Simulation summary

* HfSSe (Se-Hf-S from the bottom) on SnS2 bilayer with the SnS2 layer on AbC and the HfSSe layer on CbA sites, stacking listed bottom to top, anions in uppercase, layers strained to a common in-plane lattice constant: r²SCAN+rVV10 (remark: not checked against measurements) ΔE vs. AbC AcB stacking 65.67 meV per unit cell, perpendicular distance between facing atomic planes of neighbouring layers 3.742 angstrom, electrostatic potential offset between vacuum plateaus (top minus bottom) -20.2 mV
* antiparallel bilayer of MgBr2 on SnSe2 with its upper layer shifted 7/12 of the cell's long diagonal from AbC CbA stacking, sites lettered from the bottom, anions upper-case, strained to a shared lattice, AbC AcB at 1/3: r²SCAN+rVV10 (remark: not checked against measurements) ΔE vs. AbC AcB stacking 7.66 meV per unit cell, perpendicular distance between facing atomic planes of neighbouring layers 3.349 angstrom, electrostatic potential offset between vacuum plateaus (top minus bottom) 106.4 mV
* a bilayer of PtSSe (S-Pt-Se from the bottom) on SnS2 in AbC BaC stacking, sites lettered from the bottom, anions in capitals, strained to a common lattice: r²SCAN+rVV10 (remark: not checked against measurements) ΔE vs. AbC AcB stacking -0.76 meV per unit cell, perpendicular distance between facing atomic planes of neighbouring layers 2.954 angstrom, electrostatic potential offset between vacuum plateaus (top minus bottom) 529.7 mV, ω_shear (rigid layers) 18.5 cm⁻¹, layer-breathing phonon frequency with the layers treated as rigid 28.6 cm⁻¹, transferred electron density Δn (bottom layer → top layer) 5.61 ×10¹² cm⁻²